Simulation summary

formula & space group & case & functional & remark & formation energy [eV per atom] & observed \\
\hline
BaSrZr2O6 & Cmmm & - & optB88-vdW & doubtful: it includes the strain energy of another functional's geometry & -3.65 & - \\
Ta2NbC3 & Pmc21 & - & LDA & doubtful: it includes the strain energy of another functional's geometry & -0.17 & - \\
HfGe3O8 & P-42m & - & PBEsol & - & -2.01 & - \\
Sn3Si5Ge8 & Cm & Cm order with 54% unlike pairs & PET-OMat-S (machine-learned potential) & - & 0.06 & - \\
Zr4Al2CN & P-3m1 & - & PET-OMat-S (machine-learned potential) & - & -0.92 & - \\
Cs2Pb2Cl3Br3 & P4mm & - & PET-OMAD-S (machine-learned potential) & - & -1.46 & - \\
ε-TaN & P-62m & - & PBE & doubtful: it includes the strain energy of another functional's geometry & -1.18 & TaN (phase not stated): formation enthalpy -58.2 kcal/mol (298 K) \\
MgSb2 & P2_1/m & - & PBEsol & - & -0.10 & - \\
MnFePtPd5 & Pmmm & - & LDA & doubtful: it includes the strain energy of another functional's geometry & -0.11 & - \\
Al3PSb2 & P3m1 & - & PBE & - & -0.27 & - \\
Pd4Au3Ag2In3 & P-3m1 & - & WC & doubtful: it includes the strain energy of another functional's geometry & -0.31 & - \\
KCuO & I4/mmm & - & SevenNet-0+D3(BJ) (machine-learned potential) & - & -1.00 & - \\
MgCu2Se2 & P-4m2 & - & PBEsol & - & -0.45 & - \\
LaAuO2 & R-3m & - & PBE & - & -2.17 & - \\
AgFeVO4 & Imma & - & PBE+U & - & -1.67 & - \\
LiBiHf2O6 & P4/mmm & - & r2SCAN & - & -2.69 & - \\
In3GaP4 & P-43m & - & rSCAN & - & -0.39 & - \\
Li2TaNbSe6 & R3 & - & PBE & doubtful: it includes the strain energy of another functional's geometry & -0.77 & - \\
Sn2Ge2Se3Te3 & Cm & - & PBE & - & -0.21 & - \\
Li4CoO3 & Cc & - & PBE+U & - & -1.88 & - \\
BaGeCO & P3m1 & - & SevenNet-0 (machine-learned potential) & - & -0.60 & - \\
TaNbN2 & P-6m2 & - & LDA & doubtful: it includes the strain energy of another functional's geometry & -1.55 & - \\
Janus SnSSe & P3m1 & - & r2SCAN+D3(BJ) & - & -0.51 & - \\
B4PSb3 & Cm & - & PET-OMAD-S (machine-learned potential) & - & 0.26 & - \\
In2Al4NAs5 & P3m1 & - & PBE & doubtful: it includes the strain energy of another functional's geometry & -0.33 & - \\
HfPdSe4 & P2/m & - & rev-vdW-DF2 & - & -0.74 & - \\
Tl2LiBiCl6 & P4/mmm & - & r2SCAN & doubtful: it includes the strain energy of another functional's geometry & -1.31 & - \\
EuAu2B2 & Fddd & - & PBE+U & - & 0.09 & - \\
GaAl4BN6 & P3m1 & - & PBEsol & - & -1.16 & - \\
VSi3 & Pm-3n & - & PBE & doubtful: it includes the strain energy of another functional's geometry & 0.04 & - \\
InAl5N2As4 & Pmm2 & - & SevenNet-l3i5 (machine-learned potential) & doubtful: it relaxed to a cell whose proportions differ from the given one's by over 8% & -0.42 & - \\
LaYAl2O6 & R32 & - & SCAN & doubtful: it includes the strain energy of another functional's geometry & -3.71 & - \\